{"compound": "Al migration in bulk Ir", "method": "r2SCAN meta-GGA", "remark": "this method missed its lab check", "Em of the substitutional Al–Ir vacancy pair [eV]": 2.50}